Calculated properties

Si(100)-(2×1), with one F on each dimer atom, etch step (*Ge)(*Si)(*SiF)SiF → the surface without it + SiF2(g) (SiF2 leaving, with its neighbour's F; Ge in place of one of the site's Si neighbours), 1.18 nm² cell by r2SCAN+rVV10 (remark: for the first to leave a perfect terrace) -> zero-point correction to the reaction energy (to the separated products) -0.13 eV